First-principles data

We ran HSE06+SOC on NiRhAs (P4/nmm) and found that its intrinsic Seebeck coefficient at 300 K is -5 uV/K, its intrinsic Seebeck coefficient at 600 K is -11 uV/K and its intrinsic Seebeck coefficient at 900 K is -15 uV/K.